DFT results

Y4Hf3Zr3O18 (space group Cm) by r2SCAN+rVV10 (remark: doubtful) -> CBM effective mass 0.92 m_0
C18H16N4O2 (space group P-1, No. 2) by rVV10 (remark: doubtful) -> directional harmonic mean hole mass ⟨1/m_h*⟩⁻¹ 4.213 m_0